Ga2GeTe in I-42d
functional: LDA
remark: without LO-TO splitting
highest-frequency Γ mode without LO–TO splitting: 293 cm⁻¹

CaNi2Si in P63/mmc
functional: SCAN
formation enthalpy: -0.55 eV/atom

AlY4Ga3 in P4/mmm
functional: PBEsol
DOS near E_F (about ±0.2 eV): 0.390 states/eV per atom
polycrystalline shear modulus in the Voigt-Reuss-Hill approximation: 35.98 GPa
VRH-averaged elastic modulus E: 92.18 GPa
second-order elastic constant C11: 136.3 GPa
second-order elastic constant C12: 15.05 GPa
second-order elastic constant C13: 59.22 GPa

CoPdSi4 in R-3m
functional: r2SCAN
ρ(300 K): 12.3 micro-ohm cm

MgSnSe2 in P-3m1, fixed MgGeSe2 cell
functional: r2SCAN
computed minimum direct energy gap: 0.508 eV

Mn2FeIn in P4/mmm
functional: AM05
mean atomic volume: 13.7 Å3/atom

IrPt in P4/nmm
functional: PET-OMat-S (machine-learned potential)
remark: without LO-TO splitting
highest-frequency Γ mode without LO–TO splitting: 195 cm⁻¹

Mg2Cd2STe3 in Cm, biaxially strained by -3.6% in the (001) plane, cell otherwise fixed
functional: PBEsol
elastic strain energy: 25.41 meV per atom
⟨σ_∥⟩ (tension positive): -3.928 GPa